{"formula": "cubic iridium (Ir)", "sg": "Fm-3m, No. 225", "case": "tantalum replacing iridium at the pure edge (1/2)⟨110⟩ dislocation, Burgers vector 1/2⟨110⟩, line along ⟨112⟩, glide plane (111), one defect per 9.4 Å of line", "xc": "GGA-PBEsol", "remark": "the same calculation in r2SCAN missed its lab check in other metals", "E_b to the dislocation, positive if attractive [eV]": 0.64}
{"formula": "the aqueous equilibrium [Al(OH)2(H2O)3]⁺ ⇌ [Al(OH)3(H2O)2] + H⁺", "xc": "r2SCAN-D4/SMD//B3LYP-D4 with 12 explicit outer waters", "remark": "the same calculation in ωB97M-V/SMD missed its lab check; the method's mean absolute error on like measurements is 2.6 log units", "acid dissociation exponent at 25 °C": 4.5}
{"formula": "clean Pt(111)", "case": "one impact of a neutral 6.8 eV Xe atom, incident at 45° from the normal, on a line that passes 1.09 Å from Pt at the top and 1.00 Å from Pt at the top, slab at 0 K, depths below the host's highest atom, negative above it", "xc": "r2SCAN molecular dynamics", "remark": "one trajectory, not a mean", "slab kinetic energy at 1.3 fs [eV]": 0.00, "slab kinetic energy at 24 fs [eV]": 0.00, "slab kinetic energy at 44.4 fs [eV]": 0.00, "slab kinetic energy at 64.9 fs [eV]": 0.00, "slab kinetic energy at 85.7 fs [eV]": 0.01, "slab kinetic energy at 107.9 fs [eV]": 0.17}
{"formula": "Si4O5N2 on (001) silicon", "case": "Si atom (bonded to 3 O at 1.60 to 1.63 Å and 1 N at 1.70 Å; 3.0 Å from the defect's centre; 0.9 Å into the amorphous Si4O5N2 from the interface) at an N vacancy (charge -1; 3.0 Å into the amorphous Si4O5N2 from the interface) in a stack", "xc": "HSE06 ΔSCF", "remark": "atoms' shifts narrowly missed their lab check; one small model of the interface; atoms move off their sites; the frozen core made Si's shifts 12% too large in test molecules; includes this model's interface dipole", "binding-energy shift of the Si 2p photoemission line from its mean position in the defect-free Si interior [eV]": 2.64}
{"formula": "reaction W(CH3)6(g) + 2 SiH3CH3(g) → WSi2(s) + C2H6(g) + 6 CH4(g)", "xc": "r2SCAN+rVV10//rev-vdW-DF2", "remark": "this method missed its lab check, putting depositions too far uphill", "ΔE_el for the reaction [eV]": -8.57, "reaction free energy at 200 °C with each gas at 1 bar [eV]": -10.27, "reaction free energy at 300 °C with each gas at 1 bar [eV]": -10.70, "reaction free energy at 400 °C with each gas at 1 bar [eV]": -11.10}
{"formula": "Si(100)-(2×1), with one H on each dimer atom", "case": "recoil ejection of H from the surface, kick along the outward normal to the H atom, which has 1 H-Si bond to the surface and is outermost, 1.18 nm² cell at 0 K, one trajectory after a recoil of 3.724 eV", "xc": "r2SCAN molecular dynamics", "rise in potential energy 2.13 fs into the simulation [eV]": 1.09, "rise in potential energy 4.9 fs into the simulation [eV]": 2.45, "rise in potential energy 9.02 fs into the simulation [eV]": 3.10, "rise in potential energy 14.83 fs into the simulation [eV]": 3.37}
{"formula": "reactant complex of the gas-phase reaction Al(CH3CH(CH3)O)(CH3)2 + Si(OH)(NH2)3 → Al(CH3CH(CH3)O)(OSi(NH2)3)(CH3) + CH4", "case": "singlet; second reactant: a molecular model of a silanol on nitride; surface modeled: silicon nitride", "xc": "ωB97M-V//ωB97X-D3(BJ)", "remark": "not checked against measurements", "enthalpy relative to the separated reactants at 298 K [kJ/mol]": -129.6}
{"formula": "AlCl2I(ads) → AlClI(ads) + Cl(ads) on Al-terminated Al3Ta(110)", "xc": "harmonic transition-state theory on r2SCAN+rVV10//rev-vdW-DF2", "remark": "the same calculation in rev-vdW-DF2 missed its lab check on barriers", "log10 of the rate constant of the forward reaction in s⁻¹ at 200 °C": 7.2, "log10 of the rate constant of the forward reaction in s⁻¹ at 300 °C": 8.2, "log10 of the rate constant of the forward reaction in s⁻¹ at 400 °C": 8.9, "300 °C reverse rate constant per site at unit coverages, log10(k/s⁻¹)": 12.0, "log10 γ at 300 °C, γ = reaction probability per gas-surface collision": 0.0}
{"formula": "a-Si3N4 with 4.3 NH2/nm² and 4.3 NH/nm²", "case": "reaction RuO4 → RuO4* (in which the surface's Si-N bond parts), 1.16 nm² cell", "xc": "HSE06-D3(BJ)//r2SCAN+rVV10", "remark": "r2SCAN+rVV10 missed its lab check on barriers; an unconfirmed saddle; its edge-sharing tetrahedra may be unusually reactive; one patch of a glass that a learned potential made; the slab has a lower form", "E_TS relative to the separated reactants [eV]": 0.55}
{"formula": "gas-phase reaction MoH2Cp2 + SiH3NHSiH3 → MoH(N(SiH3)2)Cp2 + H2", "case": "second reactant: a molecular model of an imide bridge; surface modeled: silicon nitride", "xc": "ωB97M-V//ωB97X-D3(BJ)", "Eckart tunnelling factor κ at 100 °C for the highest TS": 1.3, "Eckart tunnelling factor κ at 200 °C for the highest TS": 1.2, "Eckart tunnelling factor κ at 300 °C for the highest TS": 1.1, "Eckart tunnelling factor κ at 400 °C for the highest TS": 1.1}
{"formula": "Co on the Si site at the (110) twin boundary in MnP-type NiSi", "case": "one solute atom per 0.68 nm²", "xc": "r²SCAN", "remark": "not checked against measurements", "solute segregation energy to the energetically preferred site from a substitutional site in bulk NiSi (negative if bound) [eV]": -0.83}
{"formula": "[Co(C2H3O2)(OH)(H2O)4]⁰(aq)", "case": "octahedral, quartet, ligand bound by 1 carboxyl O; ligand, in any protonation state: acetate", "xc": "B3LYP-D4/C-PCM with no outer waters", "highest ν_harm [1/cm]": 3834}
{"formula": "low-density non-crystalline InGaZnO4 (mass density 5.53 g/cm³)", "case": "O atom (bonded to 1 In, 1 Ga and 2 Zn; 3.31 Å from the defect) at interstitial H (charge -1; as a hydroxyl; nearest metals Ga at 2.6 Å, Ga at 2.7 Å, Zn at 2.8 Å, In at 2.9 Å and In at 3.0 Å)", "xc": "r²SCAN", "remark": "such values missed their lab check; a learned potential made the glass; metals trap two of the electrons, and in HSE06 such forms are almost never as stable as charge +1; includes a lasting rearrangement of the glass", "C_Q(¹⁷O) [MHz]": -3.21, "electric field gradient asymmetry parameter": 0.08}
{"formula": "an isolated pair of neutral Tc and Lu atoms", "case": "lowest electronic state found, classical scattering by the repulsive part of the potential, Tc striking Lu at rest, by laboratory energy", "xc": "scalar-relativistic r2SCAN", "remark": "not checked against measurements", "cross-section for nuclear stopping at an energy of 156 eV [eV Å²]": 329, "cross-section for nuclear stopping at an energy of 468 eV [eV Å²]": 669, "cross-section for nuclear stopping at an energy of 1560 eV [eV Å²]": 1330, "cross-section for nuclear stopping at an energy of 4679 eV [eV Å²]": 2260}
{"formula": "gas-phase reaction Mo(C6H6)2 → Mo(C6H6) + C6H6", "xc": "a collision-limit estimate on CCSD(T)//PBE0-D3(BJ) with Lindemann falloff", "remark": "not checked against measurements", "log10(k_max / s⁻¹) at 300 °C in 100 Pa N2, with k_max an upper bound on the rate constant": -14.3}
{"formula": "Al(CH3)3* + RhCl(CO)2* -> Al(CH3)3Cl* + Rh(CO)2* on Al/Rh-terminated RhAl (110)", "xc": "harmonic transition-state theory on optB88-vdW//rev-vdW-DF2", "remark": "the same calculation in rev-vdW-DF2 missed its lab check on barriers", "base-10 logarithm of the per-site forward rate constant in s⁻¹ at 200 °C and unit coverages": 10.2, "base-10 logarithm of the per-site forward rate constant in s⁻¹ at 300 °C and unit coverages": 10.7, "base-10 logarithm of the per-site forward rate constant in s⁻¹ at 400 °C and unit coverages": 11.0}
{"formula": "wurtzite AlN", "sg": "P63mc", "case": "interstitial Al, charge +2, spin 1/2, about C3v symmetry, nucleus: N with 5 Al at 1.83 to 2.21 Å, 1.83 Å from the atom with the most spin, mean of 3 alike", "xc": "r2SCAN on HSE06 geometries", "remark": "this charge is never the stable one", "¹⁴N quadrupole coupling constant e²qQ/h [MHz]": -0.09, "integrated spin magnetization in the atom's Voronoi volume [electrons]": 0.033}
{"formula": "cleavage of the HfCl2(OH)–Cl bond in gas-phase HfCl3(OH)", "xc": "PBE0-D3(BJ)//ωB97X-D3(BJ)", "remark": "not checked against measurements", "energy required to break the bond at T = 0 K [eV]": 5.22}
{"formula": "•N≡Ga3 center near the Si3N4 interface with polar GaN surfaces", "case": "0.8 Å into the GaN from interface 2, the N face, (000-1), of GaN against Si3N4, total charge 0, reaction: N• + H2 → N-H + H", "xc": "RPBE", "remark": "one path at one site in one model; the released atom ends up bonded, not free; the reactants have a lower arrangement; not checked against measurements", "forward activation energy [eV]": 0.18}
{"formula": "Si vacancy near the SiO2/4H-SiC interface, with SiO2 on both polar faces", "case": "6.4 Å into the 4H-SiC from interface 2, the C face, (000-1), of 4H-SiC against SiO2, at a site bonded to 4 C, Fermi level at the VBM of 4H-SiC, against Si", "xc": "HISS", "remark": "one site in one model; not checked against measurements", "formation energy (q = -1) [eV]": 10.04, "formation energy (q = -2) [eV]": 12.85, "formation energy (q = -3) [eV]": 15.98, "formation energy (q = -4) [eV]": 19.61}
{"formula": "amorphous In-Ga-O with In:Ga = 1:1", "case": "O atom (neighbours Ga at 1.89 Å (which has 4 O), Ga at 1.92 Å (5 O), Ga at 2.08 Å (5 O), In at 2.30 Å (6 O); 2.45 Å from the defect) at an O vacancy holding two H (charge 0; as two H on metals; the missing O was bonded to 1 In and 2 Ga; nearest metals Ga at 1.9 Å, Ga at 2.0 Å, In at 2.2 Å, In at 3.2 Å and Ga at 3.2 Å)", "xc": "r2SCAN ΔSCF", "remark": "not checked against measurements; a learned potential made the glass", "O 1s core-level binding energy shift relative to the O average in the defect-free film [eV]": 0.37}
{"formula": "wurtzite AlN with Fe on 4.17% of the cation sites", "case": "stress-free, one quasi-random Al46Fe2N48 cell", "xc": "r²SCAN", "longitudinal bulk acoustic wave velocity along the c axis, open circuit [km/s]": 10.95}
{"formula": "the gas-phase silylation TiI4 + SiH4 → Ti(SiH3)I3 + HI", "xc": "CCSD(T)//ωB97X-D3(BJ)", "remark": "not checked against measurements; its basis overbinds saddles with such heavy atoms, so the barrier is probably too low", "enthalpy of activation at 298 K (singlet pathway, from separated reactants) [kJ/mol]": 195.9}
{"formula": "amorphous SiO2 surface bearing 4.1 OH groups per nm²", "case": "reaction BuCCH → C6H9* + H* (by C-H scission, opening one of the surface's Si-O bonds; BuCCH = 1-hexyne), 1.45 nm² cell", "xc": "r2SCAN+rVV10", "remark": "not checked against measurements; one patch of a glass that a learned potential made; the slab has a lower form", "reaction energy from the separated reactants to the adsorbed products, with the surface annealed [eV]": -0.35}
{"formula": "amorphous In-Ga-O with In:Ga = 3:1", "case": "In atom (neighbours O at 2.12, 2.16, 2.19, 2.24, 2.25 and 2.27 Å; nearest metal Ga at 3.29 Å; 4.89 Å from the defect) at an O vacancy (charge +1; the missing O was bonded to 2 In and 2 Ga; nearest metals Ga at 1.8 Å, Ga at 2.2 Å, In at 2.5 Å, In at 2.6 Å and In at 3.6 Å)", "xc": "HSE06 on r2SCAN geometries", "remark": "not checked against measurements; a learned potential made the glass; it may ionize in a larger cell; this method's Ga and In couplings were 30 to 70% too small in two measured radicals; the isotropic part lacks core polarization; this form is never the stable one in HSE06", "isotropic hyperfine constant A_iso of ¹¹⁵In [MHz]": 116, "smallest-magnitude eigenvalue of the In-115 hyperfine matrix [MHz]": 114, "¹¹⁵In hyperfine coupling tensor principal component (intermediate in magnitude) [MHz]": 114, "A_max(¹¹⁵In) (hyperfine principal value of largest magnitude) [MHz]": 121}
{"formula": "surface-hydroxylated m-HfO2(001) (7.6 OH_br/nm²)", "case": "C atom (in C6H17HfN2O; bonded to 2 H, N and C; one of 2 alike) of the adsorbed product of the step O-Hf(NEtMe)3* + H2O → O-Hf(NEtMe)2(OH)* + HNEtMe (earlier: Hf(NEtMe)4 binds at O-H and loses NEtMe as HNEtMe), coverage 0.95 per nm²", "xc": "r2SCAN ΔSCF on r2SCAN+rVV10 geometries", "remark": "its lab check passed, but had no case like this; the product may have lower forms", "BE(C 1s) relative to E_vac of the surface prior to adsorption (single-line experimental calibration) [eV]": 290.33}
{"formula": "cubic cobalt disilicide (CoSi2)", "sg": "Fm-3m, No. 225", "case": "off-center F on the Si site", "xc": "RPBE", "remark": "not checked against measurements", "ΔE_f relative to the most stable F site (Co-rich limit set by E_f = 0 for a native defect) [eV]": 0.46, "ΔE_f relative to the most stable F site (Si-rich limit set by E_f = 0 for a native defect) [eV]": 1.82, "formation energy relative to the most stable F site, at the midpoint of the chemical potential range [eV]": 1.14}
{"formula": "C6* chain scission to CCCCC* and C* over Al-terminated RuAl(100)", "case": "chain-C6: a chain of bare carbon atoms", "xc": "optB88-vdW//rev-vdW-DF2", "remark": "not checked against measurements", "ΔE_rxn (species adsorbed separately) [eV]": 0.40}
{"formula": "cubic molybdenum (Mo)", "sg": "Im-3m, No. 229", "case": "(501) surface plane, unreconstructed, vicinal to (100)", "xc": "r2SCAN+rVV10 on rescaled PBEsol geometries", "remark": "not checked against measurements", "surface formation energy [J m-2]": 3.79, "expt.": "Mo (bcc, Im-3m): mean surface energy 2.2 J/m²"}
{"formula": "bixbyite indium oxide", "sg": "Ia-3, No. 206", "case": "N_O–Ge_In center, charge 0, on the In site with 6 O at 2.18 Å, atom: N with 1 Ge at 1.92 Å and 3 In at 2.15 to 2.20 Å, part of the defect", "xc": "r²SCAN", "ground-state Bader charge of N [e]": -1.51}
{"formula": "rutile-structured TiO2 with 2 aluminum substituted for titanium and 1 missing oxygen atom per 16 formula units", "case": "lowest arrangement found, (001) film at +2% biaxial strain, space group Cm, the ideal rutile cell's axes a ≤ b, single domain at 0 K and fixed strain", "xc": "GGA-PBEsol", "remark": "the same calculation in r2SCAN+rVV10 missed its lab check; the rutile cell can't hold a distortion that may lower it; seems to include a switch that may be irreversible; the cell is polar, so this may be a frozen ferroelectric's response; r2SCAN+rVV10 missed a lab check of how strain shifts anatase's soft mode; undoped rutile TiO2 comes out much too soft", "out-of-plane induced polarization at 1 MV/cm (softer sense) [μC cm⁻²]": 42.84, "dielectric energy storage density under 1 MV/cm perpendicular to the film for the softer field sign [J/cm³]": 4.19}
{"formula": "a-SiCN:H (39 at.% H, Si36N22C28H54)", "case": "reaction Si-H + H2O → Si-OH + H2 of one molecule with one Si-H bond, at one 1.48 Å bond picked for a low product, with the attacked Si bonded to 2 H, 1 N and 1 C, and the leaving H to 1 Si", "xc": "transition-state theory on r2SCAN+rVV10", "remark": "not checked against measurements; the glass is a bond-switching model; no tunnelling or back reaction", "decadic logarithm of the kinetic prefactor in s⁻¹ with the zero-point vibrational term at 900 °C": 11.1}